DFT results

crystal & case & method & remark & core-level Al 2p binding-energy shift (relative to the perfect crystal) [eV] \\
\hline
sapphire (aluminum oxide) & O-site F paired with Al-site Ga, charge -1, atom: Al with 5 O at 1.81 to 1.99 Å and 1 F at 1.90 Å, 1.9 Å from the defect & PBEsol ΔSCF on r²SCAN geometries & such values missed their lab check, which had only other elements & 0.08 \\